transition-state theory on rev-vdW-DF2//r2SCAN+rVV10 gives the reaction O-H* + MoCl5 → O-MoCl4* + HCl at a full inhibitor layer of CF3COOH (bound by CF3COOH + OH* → C2O2F3* + H2O; 3.4 per nm²) on a-SiO2 with a surface OH coverage of 4.1 per nm² (supercell area 1.45 nm², p_gas = 10 Pa) (remark: not checked against measurements; a higher saddle may lie on the way; one patch of a glass that a learned potential made; the slab has a lower form; with estimated vibrations) a lg(k/s⁻¹) for the reaction starting from the adsorbed state, 400 °C of -5.3.